Computed values

rhombohedral Ag1 Ni2 O6 Ru1 (space group R3, no. 146) by r2SCAN+U => shear modulus 68.2 GPa, Young's modulus 181 GPa, Poisson ratio 0.32, density 6.58 g/cm³, hydrostatic bulk modulus 170 GPa, universal anisotropy index 0.05
cubic Au1 Mg1 Pd1 Y1 (space group F-43m, no. 216) by r²SCAN => shear modulus 16.1 GPa, Young's modulus 45.8 GPa, Poisson ratio 0.42, density 8.76 g/cm³, hydrostatic bulk modulus 93.5 GPa, universal anisotropy index 0.51
orthorhombic ordered W0.5Mo0.5 (space group Cmmm, no. 65) by r²SCAN => shear modulus 144 GPa, Young's modulus 372 GPa, Poisson ratio 0.29, density 14.7 g/cm³, hydrostatic bulk modulus 297 GPa, universal anisotropy index 0.10
hexagonal Al9 Ca1 Mn1 (space group P6_3/mmc, no. 194) by r²SCAN => shear modulus 19.1 GPa, Young's modulus 52.7 GPa, Poisson ratio 0.38, density 2.86 g/cm³, hydrostatic bulk modulus 73.8 GPa, universal anisotropy index 6.5